{"formula": "FePd4Ni4", "sg": "C2/m", "case": "-1% biaxial strain in the (100) plane", "xc": "EAM (force field)", "energy relative to the unstrained cell [meV/atom]": 1.982, "mean in-plane stress, positive in tension [GPa]": -2.476}